First-principles data

| crystal | symmetry | system | theory | remark | specific surface energy [J/m^2] | measured |
|---|---|---|---|---|---|---|
| OI-HfO₂ | - | (101) surface | DFT (r2SCAN) | - | 1.68 | - |
| LiSiF₅ | C2/c, No. 15 | (112̄) surface | r2SCAN+rVV10 | perhaps lowered by a distortion | 0.40 | - |
| Mg₃WO₆ (magnesium tungsten oxide) | P2₁/c, No. 14 | (111̄) surface | DFT (r2SCAN) | - | 1.26 | - |
| intermetallic Ca₂Ni₁₆Ga | R3m, No. 160 | (011̄2) surface | DFT (r2SCAN) | - | 1.89 | - |
| Ba₃SrTi₄O₁₂ (barium strontium titanium oxide) | I4mm, No. 107 | (310) surface | DFT (r2SCAN) | - | 1.17 | - |
| ScSbO₄ | C2/c, No. 15 | (010) surface | DFT (r2SCAN) | - | 0.79 | - |
| intermetallic TiFe₅ | F4̄3m, No. 216 | (110) surface | DFT (r2SCAN) | - | 2.47 | - |
| Hf3O | R-3c | (21-31) surface | DFT (r2SCAN) | - | 2.18 | - |
| SrCaGe (strontium calcium germanide) | Pnma, No. 62 | (100) surface | r2SCAN+rVV10 | - | 0.78 | - |
| Lu₄Ti₃O₁₂ (lutetium titanium oxide) | P1̄, No. 2 | (102̄) surface | DFT (r2SCAN) | - | 0.94 | - |
| Mn4Co11Ge5 | I4/m | (310) surface | DFT (r2SCAN) | - | 2.10 | - |
| MgPtIn | Pnma | (112) surface | DFT (r2SCAN) | - | 0.96 | - |
| Pt₂Ge₅ (platinum germanide) | C2/c, No. 15 | (201̄) surface | DFT-LDA | - | 0.86 | - |
| intermetallic PaZrCo | P4/mbm, No. 127 | (112) surface, ISPIN = 1 | DFT (r2SCAN) | - | 1.74 | - |
| V₃SiC | Cmcm, No. 63 | (131) surface | r2SCAN+rVV10 | - | 2.81 | - |
| B2 ZrPd | - | (110) surface | DFT (r2SCAN) | - | 1.46 | - |
| Ga₂GeSe | I4̄2d, No. 122 | (102) surface | DFT (r2SCAN) | - | 0.68 | - |
| Y₁₂Bi₃SbO₂₈ | C2/m, No. 12 | (201) surface | DFT (r2SCAN) | - | 1.06 | - |
| Hg2CdSe2S | Cm | (100) surface | r2SCAN+rVV10 | - | 0.35 | - |
| As2Se6S | C2/m | (100) surface | r2SCAN+D4 | - | 0.28 | - |
| ZrTi2N | P63/mmc | (10-13) surface | DFT (r2SCAN) | - | 1.89 | - |
| ZrTiCo4 | F-43m | (311) surface | DFT (r2SCAN) | - | 2.43 | - |
| Ba24CoSn7O40 | I-4 | (110) surface | DFT (r2SCAN) | - | 0.67 | - |
| Ti₂Ge (titanium germanide) | I4/mcm, No. 140 | (211) surface | DFT (r2SCAN) | - | 2.01 | - |
| paraelectric LiNbO3 | R-3c | (01-15) surface | r2SCAN+rVV10 | - | 1.11 | - |
| Ca₃Al₂TiSi₃O₁₃F₂ | Cc, No. 9 | (111) surface | DFT (r2SCAN) | may be polar | 1.58 | - |
| ZnIn₂SnO₆ (zinc indium tin oxide) | R3, No. 146 | (101̄7) surface | DFT (r2SCAN) | - | 1.20 | - |
| beta-Ta | P4₂/mnm, No. 136 | (001) surface | DFT (r2SCAN) | - | 2.76 | Ta (phase not stated): mean surface energy = 2.5 J/m² (at melting point) |
| Y₄SnN₃ (yttrium tin nitride) | P6₃/mmc, No. 194 | (0001) surface | r2SCAN+rVV10 | - | 2.04 | - |
| Na₂CuF₄ (sodium copper fluoride) | P2₁/c, No. 14 | (102̄) surface | r2SCAN+U+rVV10 | - | 0.43 | - |
| half-Heusler YPtSb | - | (111) surface | r2SCAN+rVV10 | may be polar | 1.68 | - |
| Li₂BaAs (lithium barium arsenide) | Pmmn, No. 59 | (101) surface | r2SCAN+rVV10 | - | 0.57 | - |